Computed values

- Mg$_{3}$PbF$_{8}$ (Pm-3m): PBEsol+D3 (remark: without LO-TO splitting) ω$_{max}$(Γ) 479 cm^-1
- h-TiAl$_{2}$, +5.4% shear strain between [010] and [100]: EAM (force field) E$_{strain}$ 12.22 meV/atom, shear stress 4.327 GPa
- ordered In$_{0.5}$Al$_{0.5}$N (Pmn2$_{1}$), on the lattice of GaAlN2: SevenNet-l3i5 (machine-learned potential) (remark: without LO-TO splitting) ω$_{max}$(Γ) 882 cm^-1
- LiLaMo$_{2}$O$_{8}$ (I-4), at 4 GPa: MACE-MPA-0 (machine-learned potential) mean atomic volume 13.2 Å^3/atom
- 1T-NiTe2 (P-3m1), +0.75% biaxial strain in the (10-10) plane: LDA (remark: without LO-TO splitting) ω$_{max}$(Γ) 226 cm^-1
- FeCoPtNi (Pmmm), +2% biaxial strain in the (001) plane: EAM (force field) E$_{strain}$ 2.908 meV/atom, mean biaxial stress (tension positive) 1.760 GPa
- Fe$_{4}$CoPt$_{5}$ (P4/mmm): EAM (force field) mean atomic volume 12.8 Å^3/atom
- CuAlAs$_{2}$P$_{2}$ (C2): B3PW91 calculated bandgap energy 2.00 eV